Calculated properties

P6_3/mmc lithium peroxide (11-20) on top of R3c lithium tantalate (11-20) by r2SCAN+rVV10 -> work of separation 1.77 J/m2, d_min (film–substrate) 1.74 Å, interface dipole Δ -1.58 eV
P4_2/mnm tantalum dioxide (110) on Pnma Ca3SiO(110) by r2SCAN+rVV10 with HSE06 band edges (remark: this method failed a lab check: a barrier's change between two metals on one substrate) -> electron injection barrier 0.953 eV, hole injection barrier -0.399 eV
a-HfSiO4 with a Pt3Si overlayer by r²SCAN (remark: a learned potential made the glass) -> Φm,vac (separated metal slab) 5.15 eV, ideal work of separation with unrelaxed surfaces 0.697 J/m2
Pca2_1 hafnium oxide (210) on top of P6_3mc zinc oxide (11-20), fit 2 by r2SCAN+rVV10 -> work of separation 1.57 J/m2, d_min (film–substrate) 1.96 Å, interface dipole Δ -0.00866 eV
interface of strontium hafnate with La0.5Y0.5Sc0.25In0.75O3 on a (001) SrHfO3 substrate by a dielectric-dependent hybrid + SOC (remark: this method failed a lab check: barrier for electrons) -> CBO (La0.5Y0.5Sc0.25In0.75O3 − SrHfO3) -0.498 eV
Pnma neodymium scandate (100) on top of Ia-3 lanthanum oxide (110) by r2SCAN+rVV10 -> work of separation 1.74 J/m2, d_min (film–substrate) 2.10 Å, interface dipole Δ 1.65 eV
C2/c Bi2Se3O10(11-1) on Fm-3m CaSe(100) by r2SCAN+rVV10 with HSE06 band edges -> VBO (Bi2Se3O10 − CaSe) -2.41 eV, CBO (Bi2Se3O10 − CaSe) -0.568 eV
Fm-3m gold(111) on top of P4/nmm HfSiS(001) by r2SCAN+rVV10 -> work of separation 0.815 J/m2, d_min (film–substrate) 2.55 Å, contact potential difference (CPD) 0.497 eV
interface of β-(Al0.125Ga0.875)2O3 with β-(Al0.625Ga0.375)2O3 on a (001) β-(Al0.125Ga0.875)2O3 substrate by a dielectric-dependent hybrid + SOC -> CBO (β-(Al0.625Ga0.375)2O3 − β-(Al0.125Ga0.875)2O3) 0.935 eV, computed band gap of β-(Al0.125Ga0.875)2O3 5.30 eV, computed band gap of β-(Al0.625Ga0.375)2O3 6.41 eV
P2_1/m niobium triselenide (001) on top of Fd-3m gadolinium titanate (110) by r2SCAN+rVV10 -> d_min (film–substrate) 1.97 Å, interface dipole Δ 1.56 eV
Pm-3m strontium titanate (110) covered by F-43m gallium phosphide (110) by r2SCAN+rVV10 with HSE06 band edges -> VBO (GaP − SrTiO3) 3.10 eV, CBO (GaP − SrTiO3) 1.98 eV
interface of La0.5Bi0.5ScO3 with Ba0.5Sr0.5TiO3 on a (001) Ba0.5Sr0.5TiO3 substrate by a dielectric-dependent hybrid + SOC -> VBO (La0.5Bi0.5ScO3 − Ba0.5Sr0.5TiO3) 0.686 eV, computed band gap of La0.5Bi0.5ScO3 3.78 eV, computed band gap of Ba0.5Sr0.5TiO3 3.29 eV
P4/mbm Mo3B2(100) on top of Cmcm SrSn(010) by r2SCAN+rVV10 -> work of separation 1.99 J/m2, d_min (film–substrate) 2.73 Å, contact potential difference (CPD) 2.46 eV
eta2-AlCu by r2SCAN+rVV10 -> work of adhesion to the MgO(001) surface from r2SCAN with the rVV10 van der Waals correction 1.25 J/m2
Fm-3m silver(110) on F-43m indium phosphide (110) by r2SCAN+rVV10 with HSE06 band edges (remark: this method failed a lab check: a barrier's change between two metals on one substrate) -> electron injection barrier 0.540 eV, hole injection barrier 0.842 eV [expt.: Ag on InP: Schottky barrier for electrons = 0.54 eV (300 K, n-type; average where reported values spread), Schottky barrier for holes = 0.81 eV ((100) face, 300 K, p-type, chemically etched surface, photoresponse)]
Pnnm ruthenium diantimonide (010) on top of P4_2/mnm tin dioxide (101), fit 3 by r2SCAN+rVV10 -> work of separation 1.02 J/m2, d_min (film–substrate) 1.96 Å, interface dipole Δ -1.46 eV